With DFT-PBEsol, we obtain for the (001) surface of La2Au (space group Pnma) (18.8 Å film) a calculated band gap of 0.00 eV. With DFT-r2SCAN, we obtain for the (100) surface of CeRuSi3 (space group I4mm) (8.3 Å film) a density of states within about 0.2 eV of the Fermi level of 1.026 states/eV per atom. With r2SCAN+SOC, we obtain for the neutral point defect V(Zn) in tetragonal SrZn4Si3 (space group No. 123) (vs. pure elements, 32 atoms/cell) (remark: doubtful: it includes the strain energy of another functional's geometry) a defect formation energy of 0.65 eV. Calculations on the (001) monoclinic NiTi surface (film 4.6 angstroms in thickness) with EAM (force field) yield a surface energy of 1.71 J/m². Calculations on a (100)-oriented surface of tetragonal strontium lanthanum gallate (SrLaGaO4) (space group No. 107) (film 9.6 angstroms in thickness) with DFT-HSE06 yield a mean distance to the nearest neighbour of 2.085 Å, a distance between the film's outermost nuclei of 8.146 Å and a shortest distance between two atoms of 1.888 Å. Calculations on the (110) monoclinic V3Se4 surface (space group No. 12) (film 9.6 angstroms in thickness) with DFT-r2SCAN (remark: not the ground state) yield a surface energy of 0.78 J/m². With PBEsol+DMFT, we obtain for orthorhombic Mn5Fe2Ni3 (space group No. 65) a largest lasting moment of a d shell in the paramagnet of 3.485 μB and a largest instantaneous moment of a d shell of 3.650 μB. Calculations on a neutral Sn vacancy in MgSc2Sn (space group P4/mmm) (32-atom cell, from the pure elements) with DFT-PBEsol yield a defect formation energy of 3.64 eV. Calculations on Mn substituting for Ta in Ta2GaC MAX phase (space group P63/mmc) (1 in 16) with PET-OMat-S (machine-learned potential) yield a substitution energy of 1.19 eV. Calculations on the (110) surface of Mn2CoAl (space group P4mm) (8.0 Å film) with DFT-PBEsol (remark: doubtful) yield a density of states within about 0.2 eV of the Fermi level of 0.686 states/eV per atom, a spin polarisation near the Fermi level of 16.66 % and a largest spin moment on one atom of 2.725 μB. Calculations on the (11-20) rhombohedral MgY2CoO6 surface (space group No. 148) (film 5.4 angstroms in thickness) with DFT-r2SCAN yield an ionization potential of 6.06 eV. Calculations on the point defect Cd(Mn) in L21 MnCo2Si (dopant: Cd, 25%) with DFT-HSE06 yield a density of states within about 0.4 eV of the Fermi level of 0.303 states/eV per atom, a spin polarisation near the Fermi level of 0.33 %, a net spin moment of the cell of 20.76 μB and a largest spin moment on one atom of 3.736 μB. With DFT-HSE06, we obtain for a neutral Si vacancy (site 4 of 6) in NbSi3C4 (space group Pm) (32-atom cell) (remark: doubtful: the average over energy may be far from the value at the Fermi level itself, and can even change the other way) a density of states within about 0.4 eV of the Fermi level of 0.088 states/eV per atom. With DFT-r2SCAN, we obtain for the (10-11) surface of Ta5Ni8 (space group R-3m) (8.1 Å film) a density of states within about 0.2 eV of the Fermi level of 1.004 states/eV per atom. With DFT-HSE06, we obtain for the (010) orthorhombic NaCdAs surface (space group No. 62) (film 8.9 angstroms in thickness) a calculated band gap of 0.68 eV. With DFT-PBEsol, we obtain for the point defect As(Al) in cubic Fe2Al3Si (space group No. 227) (1 in every 12 substituted) a substitution energy of 1.13 eV. With DFT-PBEsol, we obtain for orthorhombic Ga5P2As3 (space group No. 44) a volume of 21.6 Å³ per atom. With DFT-r2SCAN, we obtain for the (110) tetragonal Cr3Si4 surface (space group No. 139) (film 6.4 angstroms in thickness) a density of states within about 0.2 eV of the Fermi level of 0.472 states/eV per atom. With HSE03, we obtain for L12 triiron aluminide a density of states within about 0.4 eV of the Fermi level of 0.512 states/eV per atom, a spin polarisation near the Fermi level of -45.71 % and a largest spin moment on one atom of 2.997 μB. As measured, Fe3Al (Fm-3m) has an ordered moment of 2.14 μB (for Fe, Fe I site). With PET-OMat-S (machine-learned potential), we obtain for the point defect Pd(Au) (next to 10 Au and 2 Ni) in cubic NiAu7 (space group No. 225) (1 in every 28 substituted) a substitution energy of -0.35 eV. Calculations on the point defect Mn(Rh) in tetragonal IrRh2Pt (space group No. 123) (1 in every 16 substituted) with DFT-HSE06 (remark: doubtful: it includes the strain energy of another functional's geometry) yield a substitution energy of -1.31 eV. Calculations on the neutral point defect La(Ga) (next to 7 Ga, 1 La and 6 Zn) in monoclinic LaZn5Ga7 (space group No. 5) (supercell of 26 atoms) with r2SCAN+SOC yield a density of states within about 0.4 eV of the Fermi level of 0.362 states/eV per atom. Calculations on monoclinic Y4AlS6 (space group No. 5) with PET-MAD-S 1.6 (machine-learned potential) yield a bulk modulus of 52 GPa. Calculations on hexagonal CaHf3N4 (space group No. 194) with DFT-r2SCAN yield a density of states within about 0.4 eV of the Fermi level of 0.228 states/eV per atom.